Simulation summary

[PBEsol] Co6PdGaN2 (P4/mmm), +1.5% shear strain between [110] and [001]: average DOS within approximately ±0.2 eV of the Fermi level = 1.097 states/eV per atom, spin polarization near the Fermi level = -53.45 %, largest atomic spin magnetic moment = 1.401 μB, energy difference ΔE with respect to the unstrained lattice = 0.560 meV/atom, τ = 1.165 GPa
[r2SCAN] BiSb (No. 123), relaxed from P4/mmm: average DOS within approximately ±0.2 eV of the Fermi level = 0.552 states/eV per atom